Crystal & Space group & System & Theory & Remark & Result \\
\hline
tetragonal AuInSe2 & I-42m & (105) slab, top layer Se, then Au and In & r²SCAN+rVV10 & - & computed surface bandgap Eg 1.54 eV \\
tetragonal In2AlSb3 & I-4m2 & (116) slab, top layer In2AlSb3, then In2AlSb3, from the bulk band edges & r²SCAN+rVV10 & - & EA 4.10 eV \\
θ-Al2O3 & C2/m & complex of Ga on the Al site and F on the O site & r2SCAN meta-GGA & - & E(d = 3.14 Å) − E(nearest pair) for q = +1 (lowest found) -0.02 eV; E(d = 3.21 Å) − E(nearest pair) for q = +1 (lowest found) -0.03 eV; E(d = 3.4 Å) − E(nearest pair) for q = +1 (lowest found) -0.03 eV; E(d = 4.14 Å) − E(nearest pair) for q = +1 (lowest found) -0.06 eV; E(d = 4.28 Å) − E(nearest pair) for q = +1 (lowest found) -0.05 eV \\
rhombohedral ordered Hf0.75Ti0.25N & R-3m & (10-11) slab, top layer N, then N, Hf and Hf & r2SCAN meta-GGA & - & WF 4.39 eV \\
monoclinic CuAlTeS & Cc & (010) slab, top layer Cu, then TeS, from the bulk band edges & HSE06 hybrid DFT & - & ionization potential 5.91 eV \\
hexagonal BaSn3O4 & P-62c & (21-30) slab, top layer Sn, then Sn, SnO2 (out of Sn2O2) and 2 O, from the bulk band edges & r2SCAN meta-GGA & - & ionization potential 5.09 eV \\
Ba2FeO3Br & P4/nmm & - & r²SCAN+U+rVV10 & - & hull distance 0.0 meV/atom; density ρ 5.85 g/cc \\
orthorhombic WCoB & Pnma & (210) slab, top layer B, then W & r2SCAN meta-GGA & - & surface formation energy 3.41 J/m2 \\
β-MgSO4 & - & N on the O site, 4c position, (x, y, z) = (0.35, 0.25, 0.46) & r²SCAN with HSE06 band edges & - & E(+1/0) - E_VBM 1.16 eV; donor ionization energy (+1/0) 6.68 eV; acceptor ionization energy (0/−1) 3.02 eV; E_CBM - E(0/−1) 4.82 eV \\
monoclinic Sr2Sb2O2Se3 & C2/m & F on the O site & r²SCAN with HSE06 band edges & By its imaginary polar vibration the perfect crystal would distort at 0 K, and these numbers are for the undistorted form & number of unpaired electrons in the +1 charge state 0.00; number of unpaired electrons in the 0 charge state 1; number of unpaired electrons in the -1 charge state 0.00 \\
Zn2GaO2N & Cmc21 & (010) surface, ending in Zn2GaO2N over Zn2GaO2N, from the bulk band edges & r2SCAN meta-GGA & - & ionization potential 6.12 eV \\
monoclinic Mg3Se2S & Cc & F on the S site & HSE06 hybrid DFT & - & E(+1/0) - E_VBM 3.16 eV; donor ionization energy (+1/0) 0.69 eV; acceptor ionization energy (0/−1) 3.46 eV; E_CBM - E(0/−1) 0.39 eV \\